Calculated properties

Crystal  Symmetry  Method  Remark  E_f [eV/atom]  measured
Mg2PtZn  P63/mmc  r2SCAN+D3(BJ)-ATM  -  -0.6  -
NiAsS  Pmn21  GGA-PBEsol  -  -0.4  -
LaH2I  R-3m  PET-OMAD-S+D3(BJ) (machine-learned potential)  -  -1.0  -
ZnAu2Ni  P4/mmm  GGA-PBEsol  -  -0.1  -
Mo3HfSe2Te6  P3m1  BEEF-vdW  -  -0.4  -
Al4NbTi3  C2/m  r2SCAN+SOC  -  -0.4  -
In4NP2As  Pm  HSE06  -  -0.1  -
B5N2Sb2As  Cm  r²SCAN  -  0.4  -
ordered CdS0.25Te0.75  P3m1  PBEsol+D3(BJ)  -  -0.3  -
AuLuSi  P63/mmc  r²SCAN  -  -0.8  -
NbTl2FrS4  I-42m  rev-vdW-DF2  doubtful: it includes the strain energy of another functional's geometry  -0.9  -
LaYNi8Ge2  Immm  r2SCAN+rVV10  -  -0.5  -
Zr3MoCN3  Amm2  GGA-PBEsol  -  -1.3  -
Mo2CuRh  P4/mmm  optB88-vdW  -  0.1  -
AlOsO4  P21/c  LDA  -  -2.3  -
TiNbMo  Imma  SevenNet-0 (machine-learned potential)  -  0.0  -
LiCsSO4  F-43m  SevenNet-0 (machine-learned potential)  -  -1.9  -
AlZnBSe4  I-4  OFR2  -  -0.6  -
Al6NbZr  Cmmm  r2SCAN-L  -  -0.5  -
CdNi2Sc3  P4/mmm  SevenNet-l3i5 (machine-learned potential)  -  -0.4  -
Ag2In2AuSb  R-3m  r²SCAN  -  -0.1  -
Ag5Sn  R32  HSE06  doubtful: it includes the strain energy of another functional's geometry  0.0  -
Cu2AgAsTe4  I-42m  MACE-MPA-0 (machine-learned potential)  -  -0.1  -
CdHg6S7  R3m  r²SCAN  -  -0.3  -
V2N  Pnnm  GGA-PBEsol  -  -1.1  V2N (P-31m): formation enthalpy -264.5 kJ/mol (298 K)
Ac2MgO4  I4/mmm  N12  -  -3.1  -
Ga2CO  I-42d  r²SCAN  -  -0.7  -
WS3  P21/c  r²SCAN  doubtful: it includes the strain energy of another functional's geometry  -0.4  -
Cd6BeSeTe6  R3m  GGA-PBEsol  -  -0.3  -
Ag2ZnSnS4  Pc  BEEF-vdW  -  -0.4  -
Sc2Rb2F4BrCl3  I4mm  GGA-PBEsol  -  -2.9  -
InAgCa2  Fm-3m  GGA-PBEsol  -  -0.4  -